Computed values

Compound, Symmetry, System, Theory, Remark, Result
orthorhombic BiO4Ta, No. 63, -, DFT (PBEsol), -, formation energy -2.1 eV/atom
orthorhombic FOSc, No. 59, -, r2SCAN+D3(BJ), doubtful, electron effective mass 1.90 m_e
stannite CdCu2SiTe4, No. 121, -, DFT (PBEsol), doubtful, electron effective mass 0.05 m_e
Ag3NbO4, I-42m, -, DFT (PBEsol), -, volume 16 Å³/atom
cubic Hf3NSb, No. 221, -, WC, -, volume 17 Å³/atom
USn3, P4/mmm, -, PBEsol+SOC, -, "density of states within about 0.4 eV of the Fermi level 1.369 states/eV per atom; largest spin moment on one atom 1.386 μB; largest orbital moment on one atom, in size 1.938 μB"
Hf3Pd4Si4, Immm, on the lattice of Nb3Pd4Si4, r2SCAN meta-GGA, "doubtful: the average over energy may be far from the value at the Fermi level itself, and can even change the other way", density of states within about 0.4 eV of the Fermi level 0.296 states/eV per atom
Fe7Pb7F34, C2/m, -, HSE06 hybrid DFT, not the ground state, formation energy -2.6 eV/atom
Nb3B4, Immm, +1% biaxial strain in the (100) plane, r2SCAN meta-GGA, -, longest distance from B to its first shell of neighbours 1.836 Å; strain normal to the (100) plane -0.503 %
trigonal Pt2SSe5Zr, No. 156, lattice parameters set to VPt2SSe5 values, rev-vdW-DF2+SOC, -, density of states within about 0.2 eV of the Fermi level 0.175 states/eV per atom
cubic CaGeHg2, No. 225, -, PET-OMAD-S (machine-learned potential), doubtful: the cell is unstable against strain in DFT, elastic constant C11 44.29 GPa; elastic constant C12 54.20 GPa; elastic constant C44 13.54 GPa
triclinic C10H14O4Pt, No. 2, +0.5% (001) biaxial strain, r2SCAN+rVV10, -, "energy relative to the unstrained cell 0.051 meV/atom; mean in-plane stress, positive in tension 0.153 GPa"
hexagonal Ba2KRbSb2, No. 187, -, SevenNet-l3i5 (machine-learned potential), -, elastic constant C44 7.80 GPa; Poisson's ratio (Hill average) 0.314; longitudinal speed of sound in a polycrystal 2.653 km/s; transverse speed of sound in a polycrystal 1.380 km/s; elastic Debye temperature 133.7 K
cubic BaBiN3, No. 221, -, r2SCAN meta-GGA, -, Poisson's ratio (Hill average) 0.338; longitudinal speed of sound in a polycrystal 4.346 km/s; transverse speed of sound in a polycrystal 2.152 km/s; elastic Debye temperature 280.9 K
KAlS2, C2, -, PET-MAD-S 1.6 (machine-learned potential), -, volume 30 Å³/atom
rhombohedral Cl3Si, No. 148, -2.4% biaxial (0001) strain at constant perpendicular cell length, rev-vdW-DF2, doubtful, hole mass (harmonic mean over directions) 2.271 m_e